Simulation summary

Ti3AlC(001)/monoclinic HfO2(001)/Ti3AlC(001), C atom (bonded to 6 Ti at 2.02 to 2.16 Å; 4.0 Å from the defect's centre; 2.0 Å into the electrode from the electrode's outer plane) at O on C's site (2.1 Å into the electrode from the electrode's outer plane) in a stack by PBEsol ΔSCF on r²SCAN geometries (remark: atoms' shifts narrowly missed their lab check; one small model of the interface; the stack's own moments are left out) => defect-induced shift in the C 1s binding energy of the same atom 0.03 eV, contribution of initial-state effects to the carbon 1s XPS shift compared with the same atom without the defect 0.03 eV, screening part of the defect-induced C 1s core-level shift (same atom, with vs. without the defect) 0.00 eV